1. (100)-oriented silicon with 13.5 × 10¹⁴ fluorine atoms/cm² added to its bare p(2×2) asymmetric-dimer surface, one impact of a neutral 5 eV Cl atom, normal impact, aimed 0.1 Å from the top Si atom, perpendicular distances of the path 1.30 Å to F 0.8 Å above the top and 1.50 Å to F 0.6 Å above the top, slab temperature 0 K, depth zero at the host's highest atom, positive into the slab, negative above: r2SCAN molecular dynamics (remark: one trajectory, not a mean) shortest projectile–atom distance in the 1.3 fs snapshot 3.29 Å, shortest projectile–atom distance in the 13.2 fs snapshot 2.73 Å, shortest projectile–atom distance in the 25.1 fs snapshot 2.27 Å, shortest projectile–atom distance in the 42.4 fs snapshot 1.78 Å, shortest projectile–atom distance in the 44.7 fs snapshot 1.74 Å, shortest projectile–atom distance in the 74.3 fs snapshot 2.70 Å